First-principles data

PBEsol on HSE06 geometries run on ordered Hf0.5Zr0.5O2 [Pc], La_Zr–H_i center, polar orthorhombic phase, Hf and Zr in alternate (001) planes, charge -1, spin 1/2, about C1 symmetry, nucleus: Zr with 7 O at 2.12 to 2.38 Å and 1 H at 2.43 Å, with the most spin (remark: hardly checked against measurements for such a metal; this charge is never the stable one; the orbital term is left out, and may be large; the isotropic part lacks core polarization) finished: axial ⁹¹Zr hyperfine coupling b (A∥ = a + 2b) = -10.4 MHz
PBEsol on HSE06 geometries run on monoclinic zirconia [P2_1/c], C_O–Cl_O center, charge -2, spin 1/2, on the O site with 4 Zr at a mean 2.21 Å and the O site with 3 Zr at a mean 2.09 Å, about C1 symmetry, nucleus: Zr with 6 O at 2.11 to 2.28 Å and 1 Cl at 2.41 Å, with the most spin (remark: hardly checked against measurements for such a metal; the orbital term is left out, and may be large; the isotropic part lacks core polarization) finished: axial ⁹¹Zr hyperfine coupling b (A∥ = a + 2b) = -8.81 MHz